{"compound": "orthorhombic La2Cu4As2P", "space_group": "C2221", "method": "optPBE-vdW", "remark": "doubtful: it includes the strain energy of another functional's geometry", "energy of mixing from La2Cu4P3 and La2Cu4As3 in the I-4m2 structure [meV/atom]": 15.37}